| Formula | Method | Minimum bond length from adsorbed-species carbon to surface molybdenum [angstrom] | Minimum bond length from adsorbed-species hydrogen to surface molybdenum [angstrom] | d_max(C-C) within the adsorbate [angstrom] | Length of the C–H bond in the adsorbed state [angstrom] |
|---|---|---|---|---|---|
| CH3CHCHCCH on Mo(321) | rev-vdW-DF2 | 2.17 | 2.03 | 1.52 | 1.16 |